Computed values

PBEsol predicts that Ga6AlP6As (space group R3m, rhombohedral) (under 2 GPa) has a mean atomic volume of 20.0 Å^3/atom.